Calculated properties

When a Si vacancy near the interface of SiO2 on 4H-SiC(11-20) (0.7 Å into the 4H-SiC from interface 2, at a site bonded to 3 C + 1 O) is calculated with r2SCAN meta-GGA (remark: one site in one model; the defect moves or rebonds away from this site; includes a wider rearrangement of the stack; its rebonding leaves an atom further out short of a bond; the same calculation in HSE06 missed its lab check), the transition level above valence band of 4H-SiC (+1/-1) is 1.74 eV and the transition level above valence band of 4H-SiC (-1/-2) is 2.28 eV.